According to r2SCAN+rVV10, a surface F atom (bonded to Hf; 0.5 Å below the adsorbate-free surface's top heavy atom) beside intact adsorbed SiH3(NiPr2) on F-terminated m-HfO2(-111) (18.3 F nm⁻²) (surface concentration Γ = 0.76 nm⁻²) (remark: the surface is metastable, as it has a lower form; a bond of the surface opens) has a fluorine–hafnium bond length of 1.92 Å.